Computed values

Formula & Space group & Case & experiment & Theory & Theoretical band gap [eV] \\
\hline
tetragonal HgTl$_2$GeTe$_4$ & I$\bar{4}$2m & - & - & hybrid DFT (HSE06) & 0.75 \\
rhombohedral AgAsO$_3$(10$\bar{1}$1) & R$\bar{3}$ & t$_{film}$ = 12.4 Å & - & HISS & 3.39 \\
tetragonal Ni$_2$CaSiAs & I4mm & - & - & hybrid DFT (HSE06) & 0.00 \\
tetragonal CrLi$_2$NaO$_4$(100) & I$\bar{4}$2m & t$_{film}$ = 5.0 Å & - & hybrid DFT (HSE06) & 2.68 \\
rhombohedral Bi$_2$Sn$_4$P(10$\bar{1}$1) & R$\bar{3}$m & t$_{film}$ = 7.4 Å & - & hybrid DFT (HSE06) & 0.00 \\
W3GeSi5 & I4mm & (110) surface, 9.1 Å film & - & DFT (PBEsol) & 0.00 \\
HfTi2C3 & I4/mmm & - & - & HSEsol & 0.00 \\
Rh4Co5 & I4/mmm & (110) surface, 10.8 Å film & - & HISS & 0.00 \\
fluorite protactinium(IV) oxide(111) & - & t$_{film}$ = 12.5 Å & - & hybrid DFT (HSE06) & 0.00 \\
monoclinic AuAgTe & C2/m & - & - & hybrid DFT (HSE06) & 0.00 \\
MgSn2O3 & Pmmn & - & - & MGGAC & 1.29 \\
orthorhombic Zn$_4$HgCdMg$_2$Te$_8$ & Amm2 & - & - & hybrid DFT (HSE06) & 1.93 \\
SbSeCl & C2/m & sheet, 1 layer & - & HISS & 2.06 \\
trigonal Ti$_4$CP$_2$N(11$\bar{2}$0) & P$\bar{3}$m1 & t$_{film}$ = 4.7 Å & - & HSEsol & 0.00 \\
hexagonal InNi$_2$La & P6$_3$/mmc & - & - & hybrid DFT (HSE06) & 0.00 \\
monoclinic plumbic oxide(001) & C2/m & t$_{film}$ = 8.4 Å & bulk PbO2 (β, P42/mnm): optical gap = 1.7 eV & optB86b-vdW & 0.33 \\
Hf2ZrSe6 & C2/m & sheet, 2 layers & - & HSE06@PBE & 1.31 \\
Au$_2$MnMg & - & film with its surfaces parallel to the (110) planes, about 9 Å thick, with zinc in place of the outermost magnesium & - & HSE03 & 0.00 \\
SrCoIrGe2 & F222 & - & - & MS-PBEl & 0.00 \\
NiSeS & P213 & (001) surface, 5.7 Å film & - & PBEsol+DMFT & 0.00 \\
orthorhombic CuPtLa$_2$Mg$_4$ & Amm2 & - & - & mBEEF & 0.00 \\
monoclinic Mo$_3$NbS$_8$ & Cm & atomically thin sheet, 2 monolayers & - & rev-vdW-DF2 & 0.00 \\
NiWSi & - & film with its surfaces parallel to the (001) planes, with a thickness of about 10 Å, orientation given in the ordered crystal's own axes & - & HSEsol & 0.00 \\
trigonal NbTiCAs(11$\bar{2}$0) & P$\bar{3}$m1 & t$_{film}$ = 8.1 Å & - & hybrid DFT (HSE06) & 0.00 \\